DFT results

| Crystal | System | Theory | Remark | Highest harmonic wavenumber of the defect with the host atoms frozen [cm^-1] | Bader charge q<sub>Bader</sub> of that O [e] |
|---|---|---|---|---|---|
| oxygen interstitial (O_i) in amorphous In-Zn oxide with In:Zn = 5:1 | charge -2, as an oxide ion, with O bonded to Zn at 1.98 Å, Zn at 2.14 Å, In at 2.18 Å, In at 2.21 Å | r²SCAN | a learned potential made the glass | 463 | -1.30 |